Computed values

Compound; Space group; System; Method; Strain-induced change in total energy [meV/atom]; Average in-plane normal stress (+ tensile, − compressive) [GPa]
tetragonal ScTiZr6Cu4; I4mm; under biaxial strain of +1.2% in the (001) plane; SevenNet-l3i5 (machine-learned potential); 1.184; 0.819